{"formula": "CoGa2Se4", "sg": "No. 121", "case": "at the lattice parameters of MnGa2Se4", "xc": "HSE06 hybrid DFT", "calculated energy gap [eV]": 2.20}
{"formula": "VNi5", "sg": "No. 189", "xc": "PBEsol+SOC", "DOS near EF (about ±0.2 eV) [states/eV per atom]": 1.072}
{"formula": "Hf3TaSe6Te2", "sg": "P2/m", "xc": "r2SCAN+rVV10", "ΔHf [eV/atom]": -1.23}
{"formula": "AsSO3F", "sg": "No. 11", "xc": "DFT-LDA", "V/N [Å3/atom]": 14.6}
{"formula": "AgLiCdO2", "sg": "C2/m", "xc": "HSE06 hybrid DFT", "calculated energy gap [eV]": 1.13}
{"formula": "Sb3ScSe2S2Te2", "sg": "No. 8", "xc": "r2SCAN+D3(BJ)", "V/N [Å3/atom]": 27.2}
{"formula": "Sc2Au4ZnGa", "sg": "P4/mmm", "xc": "MACE-MPA-0 (machine-learned potential)", "ΔHf [eV/atom]": -0.62}
{"formula": "NiAs-type SnCu", "sg": "P63/mmc", "case": "+2% biaxial strain in the (0001) plane, other dimensions held", "xc": "GGA-PBEsol", "remark": "without LO-TO splitting", "highest-frequency Γ mode without LO–TO splitting [cm-1]": 229}